an extra He atom in amorphous Ti42Si8N50, in one cell, at the highest saddle of the easiest endless path, with nearby atoms Ti 1.80, N 1.97, Ti 2.07, Ti 2.11 Å away by r2SCAN meta-GGA (remark: a learned potential made the glass) => ωim of He in the fixed host, lowest of three modes 123 cm^-1, frozen-host He vibrational frequency ν2 (second of three in ascending order) 686 cm^-1, ν_max of the three He modes (host fixed) 982 cm^-1
additional He atom in a-Ti₃₅Si₂₂N₄₃, in one cell, at the highest saddle of the easiest endless path, with nearby atoms N 1.99, Ti 1.99, N 2.03, Ti 2.30, Ti 2.43 Å away by r2SCAN meta-GGA (remark: a learned potential made the glass) => ωim of He in the fixed host, lowest of three modes 231 cm^-1, frozen-host He vibrational frequency ν2 (second of three in ascending order) 447 cm^-1, ν_max of the three He modes (host fixed) 887 cm^-1